corundum (aluminum(III) oxide), Re atom occupying an Al lattice site, q = -2
functional: DFT-r2SCAN
remark: such values missed their lab check, which had only other elements
Al 2p binding energy shift relative to defect-free bulk in the initial-state approximation (single atom 2.5 Å from the defect centre): -0.98 eV
initial-state Al 2p core-level binding-energy shift relative to the perfect crystal, averaged over 3 atoms 2.7 Å from the defect center: -0.93 eV
initial-state Al 2p core-level binding-energy shift relative to the perfect crystal, averaged over 2 atoms 3.3 Å from the defect center: -0.94 eV
Al 2p binding energy shift relative to defect-free bulk in the initial-state approximation (single atom 3.5 Å from the defect centre): -0.97 eV

2H-aluminium nitride, Ga atom occupying an Al lattice site paired with a Li atom occupying an Al lattice site, q = -2
functional: DFT-r2SCAN
remark: such values missed their lab check, which had only other elements
initial-state Al 2p core-level binding-energy shift relative to the perfect crystal, averaged over 4 atoms 2.7 Å from the defect center: -1.21 eV
Al 2p binding energy shift relative to defect-free bulk in the initial-state approximation (single atom 3.8 Å from the defect centre): -1.10 eV
initial-state Al 2p core-level binding-energy shift relative to the perfect crystal, averaged over 2 atoms 4.4 Å from the defect center: -1.09 eV